Computed values

1. BN [F-43m, #216], Ni-on-B substitution, charge +1, spin 1, about Cs symmetry, nucleus: B with 4 N at 1.55 to 1.56 Å, 2.63 Å from the atom with the most spin, mean of 3 alike: HSE06 hybrid DFT (remark: in a test radical the isotropic part was over 25% off the all-electron value) ¹¹B isotropic HFCC 3.63 MHz, ¹¹B anisotropic hyperfine constant b (A∥ = a + 2b) 0.97 MHz